{"compound": "Al₅SbAs₄", "space_group": "R3m", "method": "GFN1-xTB (tight binding)", "volume per atom [Å³ per atom]": 22}
{"compound": "MnFe2Pd3Ni6", "space_group": "Pm", "system": "+0.75% uniaxial strain along [001]", "method": "DFT (PBEsol)", "volume per atom [Å³ per atom]": 12}